First-principles data

## spinel nickel cobalt sulfide, -3% uniaxial strain along [001]
PBEsol results
volume: 13.7 Å³ per atom

## AgCuNiIn (space group No. 216)
r2SCAN results
volume: 15.0 Å³ per atom

## Sc6GaN7 (space group No. 166)
PET-OMAD-S (machine-learned potential) results
minimum optical phonon frequency ω_min at the Γ point (imaginary modes negative): 83.92 cm^-1

## ScInGaN3 (space group P3m1)
PBE results
Hill-averaged shear modulus GH: 53.93 GPa
E_VRH: 143.0 GPa
C11: 232.2 GPa
C12: 98.17 GPa
C13: 78.74 GPa